At the r2SCAN meta-GGA level, the sodium cerium neodymium sulfide Na4Ce3NdS8 (R-3m) shows an atomic volume of 24.8 Å^3/atom.